## monoclinic CdZn5O6 in #6, Mn_{Zn} (site 4 of 5), 1-in-10 replacement
r2SCAN results
energy of substitution: -0.47 eV

## tetragonal Mg5Pd4In4 in #87, (110)-oriented surface, film 8.6 angstroms in thickness
HISS results
remark: doubtful
near-Fermi-level density of states (DOS, window half-width ≈ 0.2 eV): 0.302 states/eV per atom

## monoclinic YScFe2CGe2 in #8
PBEsol results
compression modulus: 135 GPa

## cubic Cs2PoAt6 in #225
PBEsol results
computed minimum direct band gap: 1.016 eV